Task: estimate the optB88-vdW result for CdZrO3 [Pnma, #62].
Answer: me* 0.36 mₑ

Q: What does DFT (r2SCAN) give for YNbO4 [I41/amd]?
A: The me* is 1.03 mₑ.

Q: What does rev-vdW-DF2 give for KIrSe2 [R3m, #160]?
A: The me* is 0.34 mₑ.

Q: What does MVS give for AgLiZnTe2 [P3m1, #156]?
A: The me* is 0.16 mₑ.

Q: What does DFT (PBEsol) give for Ag2TlPO4 [I-42m, #121]?
A: The me* is 0.51 mₑ.

Q: What does r2SCAN+D3(BJ)-ATM give for LuGaO3 [R32, #155]?
A: The me* is 0.34 mₑ.

Task: estimate the DFT (r2SCAN) result for Ba4CaS5 [R-3m].
Answer: me* 0.45 mₑ

Q: What does DFT (PBEsol) give for Cu2Ga2STe3 [C2, #5]?
A: The me* is 0.06 mₑ.

Task: estimate the rMGGAC result for BeAl2SiN4 [I-42m, #121].
Answer: me* 0.37 mₑ

Task: estimate the hybrid DFT (HSE06) result for Hg4BeS4Se [R3m, #160].
Answer: me* 0.09 mₑ

Task: estimate the DFT (PBEsol) result for RbAgZrF6 [P312, #149].
Answer: me* 0.73 mₑ

Q: What does DFT (r2SCAN) give for Ag2Al2SSe3 [C2, #5]?
A: The me* is 0.18 mₑ.